With r2SCAN+U, we obtain for CrLaBa₂O₆ [C2/m, no. 12] a mean Bader charge (Ba) of 1.58 e, a mean Bader charge (La) of 2.05 e, a mean Bader charge (Cr) of 2.24 e and a mean Bader charge (O) of -1.24 e.

Calculations on ZrCu₄Se₄ [I-42m, no. 121] with r²SCAN yield a mean Bader charge (Cu) of 0.35 e, a mean Bader charge (Zr) of 1.76 e and a mean Bader charge (Se) of -0.79 e.